Simulation summary

| Crystal | Symmetry | Method | Calculated bandgap [eV] | measured |
|---|---|---|---|---|
| Al₂Ba₃O₈Th | P2₁, no. 4 | HSE06 | 5.81 | - |
| LiZrRhSn | F-43m | an optimally tuned hybrid with spin-orbit coupling | 1.65 | - |
| CuInP₄Si₂ | I4̄2m, no. 121 | HSE06+D3 | 1.00 | - |
| N₄Nb₂Sr | P2₁/m, no. 11 | HSE06 | 2.93 | - |
| Mo₄ReSi₃ | I4/mcm, no. 140 | r2SCAN | 0.00 | - |
| CdAs2 | Aea2 | HSE06 | 1.53 | CdAs2 (tetragonal, I4122): band gap 1.0 eV |
| zavaritskite (BiFO) | - | HSE06 | 4.55 | band gap 3.6 eV (direct) |
| Ag3AsSe4 | I-42m | HSE06 | 0.62 | - |